Computed values

crystal, case, functional, remark, change in the electron barrier on polarization switching (pointing away from the electrode minus toward it) [eV]
"shorted Hf0.5Zr0.5O2-based FeCAP (Pca21 phase, (001) orientation) with CoSi2(001) electrodes terminated by silicon", "8 cation planes thick, ordered alloy, fluorite-type CoSi2 strained to fit the film, abrupt single-domain model, polarization counted from cubic fluorite, with 1/2 N added for each outermost cation at its top interface, at the bottom electrode", LDA on r²SCAN+rVV10 geometries, the same calculation in r2SCAN+rVV10 missed its lab check; the electrode is strained by up to 5.1%; includes any change in the interface's bonding, -0.09
"MFM capacitor at V = 0 (film: Pca21 ZrO2 (111), both electrodes: Ru (0001))", "6 cation planes thick, hcp Ru strained to fit the film, abrupt single-domain model, polarization counted from cubic fluorite, with 1/2 O removed and 1/2 F added for each outermost cation at its top interface, at the top electrode", PBEsol with a finer k-mesh on r²SCAN+rVV10 geometries, the same calculation in r2SCAN+rVV10 missed its lab check; includes any change in the interface's bonding, -0.29
wurtzite Al0.67Sc0.33N(0001) film sandwiched between Ti-terminated TiN(111) electrodes under short-circuit conditions, "8 cation planes thick, ordered alloy with zigzag chains of the rarer cation, rock-salt TiN strained to fit the film, abrupt single-domain model, with Mo in place of the metal of the electrode's first plane at its top interface, at the top electrode", RPBE on r²SCAN+rVV10 geometries, the same calculation in r2SCAN+rVV10 missed its lab check; the electrode is strained by up to 5.6%; an electrode reconstructed; includes any change in the interface's bonding, -0.76
a shorted capacitor of polar (Pca21) Hf0.5Zr0.5O2 (001) on Ti-ended TiN(111) and under Nb-ended NbN(111), "8 cation planes thick, ordered alloy, rock-salt TiN and rock-salt NbN strained to fit the film, abrupt single-domain model, polarization counted from cubic fluorite, at the bottom electrode", PBEsol with a finer k-mesh on r²SCAN+rVV10 geometries, the same calculation in r2SCAN+rVV10 missed its lab check; an electrode reconstructed; a band edge may be pinned at the Fermi level; electrons in the film probably pin an interface's barrier; includes any change in the interface's bonding, 0.38